Simulation summary

| Crystal | Case | Method | Remark | Result |
|---|---|---|---|---|
| amorphous Al$_{2}$O$_{3}$ on an amorphous Si$_{3}$N$_{4}$ substrate | model's 19 Al atoms bonded to five O in the amorphous Al2O3 in a stack | PBEsol on HSE06 geometries | atoms' shifts narrowly missed their lab check; one small model of the interface; the frozen core made Al's shifts 12% off in test molecules | site-averaged Al 2p XPS binding energy shift from the mean peak position inside the amorphous Al$_{2}$O$_{3}$ (initial-state approximation) -0.08 eV; lowest initial-state Al 2p BE shift with respect to the average line position inside the a-Al$_{2}$O$_{3}$ -0.67 eV; highest initial-state Al 2p binding energy shift with respect to the average inside the a-Al$_{2}$O$_{3}$ 0.57 eV |
| Ti$_{3}$AlC(001)/m-HfO$_{2}$(001)/Ti$_{3}$AlC(001) MIM structure | model's 4 Al atoms bonded to seven Ti and one O in the electrode in a stack | PBEsol on r²SCAN geometries | atoms' shifts narrowly missed their lab check; one small model of the interface; the stack's own moments are left out; the frozen core made Al's shifts 12% off in test molecules | mean Al 2p XPS binding-energy shift (initial-state approximation, referenced to the mean line position inside the electrode) 0.57 eV; lower end of the range of initial-state Al 2p XPS shifts relative to the mean line within the electrode 0.50 eV; highest initial-state Al 2p chemical shift referenced to the mean peak position inside the electrode 0.68 eV |